First-principles data

| Crystal | Space group | System | measured | Method | Formation enthalpy [eV per atom] |
|---|---|---|---|---|---|
| AgCl6IrRb2 | Fm-3m, cubic | - | - | r2SCAN+rVV10 | -1.39 |
| Al2CoFe3O8 | P222_1, orthorhombic | - | - | r2SCAN+U | -2.22 |
| F4Na4NiO | P4/nmm, tetragonal | - | - | r2SCAN+U | -2.56 |
| Mn2NZr2 | P-3m1, trigonal | - | - | r2SCAN+rVV10 | -0.70 |
| HfS4Se2Zr2 | P-3m1, trigonal | - | - | r2SCAN+rVV10 | -1.71 |
| BaRuOsO6 | P2/m | - | - | r²SCAN | -1.62 |
| CrO6PaTc | P312, trigonal | - | - | r2SCAN+U | -2.78 |
| HgV3 | Pm-3n, cubic | ISPIN = 1 | - | r²SCAN | 0.22 |
| ordered Cs0.2Rb0.8Cl | C2/m, monoclinic | - | - | r2SCAN+rVV10 | -2.23 |
| Rb2C2O4 | Pbam | - | - | r²SCAN | -1.67 |
| K2Co3V2O8(OH)2 | C2/m | - | - | r2SCAN+U | -1.88 |
| LiMgAlH6 | P321 | - | formation enthalpy = -186.4 kJ/mol | r²SCAN | -0.25 |